First-principles data

compound  case  functional  remark  quadrupole coupling C_Q of ¹⁷O [MHz]  field-gradient asymmetry η
low-density amorphous InGaZnO₄ (5.53 g/cm³)  O atom (bonded to 1 In, 2 Ga and 1 Zn; 3.93 Å from the defect) at an O vacancy holding two H (charge +2; as one H on metal and a hydroxyl; the missing O was bonded to 2 In and 1 Zn; nearest metals In at 2.1 Å, In at 2.1 Å, Zn at 2.6 Å, Zn at 3.6 Å and Zn at 3.6 Å)  DFT-r2SCAN  such values missed their lab check; a learned potential made the glass  3.92  0.14
amorphous mixed oxide of indium, gallium and zinc in the atomic proportions 2:1:1  O atom (bonded to 1 In, 1 Ga and 1 Zn; 2.43 Å from the defect) at interstitial H (charge -1; as a hydroxyl; nearest metals In at 2.6 Å, In at 2.7 Å, Zn at 2.8 Å, Ga at 2.8 Å and Zn at 3.2 Å)  DFT-r2SCAN  such values missed their lab check; a learned potential made the glass; it may ionize in a larger cell; metals trap two of the electrons, and in HSE06 such forms are almost never as stable as charge +1  5.20  0.68